Calculated properties

Al(N(CH3)2)2Cp adsorbed on Al-terminated RuAl(100) by RPBE//rev-vdW-DF2 (remark: the same calculation in rev-vdW-DF2 missed its lab check) => energy of formation from gaseous Al(N(CH3)2)2Cp -1.06 eV, formation energy relative to Al(s), CH4(g), NH3(g) and H2(g) 9.91 eV
polar orthorhombic (Pca21) HfO2 with Y on 6.25% of the cation sites and F on 3.12% of the anion sites, stress-free, one quasi-random Hf30Y2O62F2 cell, single domain, axis 1 the long one and 3 along the polarization as counted from fluorite by hybrid DFT (HSE06) (remark: not checked against measurements) => d33 -1.6 pm/V, d31 -3.9 pm/V, d32 -1.5 pm/V, d15 -3.7 pm/V, d24 5.4 pm/V, d33,f (clamped film, along c) -3.13 pm/V
bare α-Al2O3(0001), F atom (bonded to C; one of 2 alike) of intact adsorbed CF3COOH, coverage 0.73 per nm² by r²SCAN ΔSCF on r²SCAN+rVV10 geometries (remark: not checked against measurements; at best metastable, as a reacted form is lower; a bond of the surface opens) => F 1s core-level shift (CLS) from the line of F bound to C in gas-phase CF3COOH -0.83 eV, ΔBE_initial(F 1s) vs. F bonded to C in CF3COOH(g) 0.06 eV, F 1s core-level shift minus its initial-state part, relative to F bonded to C in gas-phase CF3COOH -0.89 eV
LaNi2AsN [Cmcm], r2SCAN structure, axes a < c < b by r²SCAN + Boltzmann transport with a constant mean free path (remark: this method missed its lab check; the bands' parts of the mean Hall coefficient nearly cancel, so unequal scattering could change even its sign) => Hall carrier concentration nH at 295 K (from the magnitude of the mean RH) 20.8 ×10²² cm⁻³, Hall mobility at 295 K normalized to a 1 nm mean free path 0.204 cm²/(V s)